At the HSE06 level, Ga substituting for B in AlB2 [P6/mmm] (1 in 48) shows a density of states N(E) averaged over approximately EF ± 0.4 eV of 0.111 states/eV per atom.

According to HSE06, a neutral tantalum vacancy (site 2 of 5) in HfTa₇C₈ [P2/m, No. 10] (32-atom host supercell) has a density of states N(E) averaged over approximately EF ± 0.4 eV of 0.218 states/eV per atom.

At the r²SCAN level, Mn₆CoPt [P4/mmm, No. 123] (remark: doubtful: the cells may be in different spin or electronic states, so their differences needn't come from the stated change) shows a density of states N(E) averaged over approximately EF ± 0.4 eV of 1.265 states/eV per atom, a spin polarization around the Fermi energy of 19.34 % and a maximum site-projected spin moment of 3.020 Bohr magnetons.

At the r²SCAN level, Ag2CuSnS4 [I-4] shows a density of states N(E) averaged over approximately EF ± 0.4 eV of 0.569 states/eV per atom.